r2SCAN predicts that the pair of off-center substitutional F atoms on Ru sites in Ru in No. 194 (96-site supercell) (remark: this method missed its lab check on indium's pairs in Cu and Ag; may include binding to the vacancy beside F; the two sharing one site, which wasn't tried, may be lower) has a binding energy E_b in the most energetically favorable arrangement identified (positive values indicate attraction) of 1.528 eV.
RPBE on rescaled r2SCAN geometries gives interstitial C paired with Si substituting for Mo in Mo in No. 229 (108-site supercell, 1.82 Å apart, sharing no host neighbours, C beside 5 Mo) (remark: not checked against measurements; the interaction reaches far, so further shells and periodic images may matter) an E_b (positive if bound) of 0.575 eV.